Simulation summary

Li (space group Fm-3m) by GGA-PBE -> density of states within about 0.4 eV of the Fermi level 0.509 states/eV per atom, shear modulus (Hill average) 5.73 GPa, Young's modulus (Hill average) 15.13 GPa, elastic constant C11 16.56 GPa, elastic constant C12 12.67 GPa, elastic constant C44 11.36 GPa [expt.: Li (bcc, Im-3m): Young's modulus = 11.7 GPa; Li (β (bcc, A2), Im-3m): shear modulus = 4.2 GPa]